DFT results

At the HSE06 level, the (11-20) surface of TeO3 (R-3c) (ending in 2 O over O, from the bulk band edges) shows an E_vac − E_VBM of 11.3 eV.

According to r²SCAN with HSE06 band edges, a tantalum antisite on the calcium site in Ca₂Ta₂O₇ (calcium pyrotantalate) (C2/m, monoclinic) has a number of unpaired electrons per defect of charge +3 of 0.00, a number of unpaired electrons per defect of charge +2 of 1, a number of unpaired electrons per defect of charge +1 of 2, a number of unpaired electrons per defect of charge 0 of 1 and a number of unpaired electrons per defect of charge -1 of 0.00.

At the r²SCAN with HSE06 band edges level, an iron dopant on a magnesium site in Mg₂GaSbN₄ (Pmn2₁, orthorhombic) shows a FWHM at 300 K of the luminescence from hole capture by a centre of charge 0 of 0.40 eV.

According to r2SCAN, a neutral vacancy on the oxygen sublattice in HgCdO₂ (C2/m, monoclinic) (O-rich chemical potentials) has an unrelaxed defect formation energy of 2.41 eV and a total magnetic moment change ΔM of 0.0 Bohr magnetons.

According to r2SCAN, the random-alloy phase of Ni₀.₇₅Co₀.₂₅Si (P2₁3, cubic) has a V/N of 11 Å³/atom.

According to r²SCAN+rVV10, ZnSnGe₂Cl₈ (P1̄, triclinic) has a layer thickness between outermost atomic planes of 5.64 Å, a layer-to-layer distance in the crystal of 6.88 Å and a shortest distance between atoms in adjacent layers of 3.20 Å.

At the r²SCAN+U level, Rb2Ni(H2P2O7)2·2H2O (P-1) shows a V/N of 12 Å³/atom.

At the r²SCAN+U level, the orthorhombic bismuth chromite(100) surface (terminated by 2 O over Bi) shows a perpendicular relaxation of the outermost oxygen atoms away from the slab's central plane of -0.20 Å.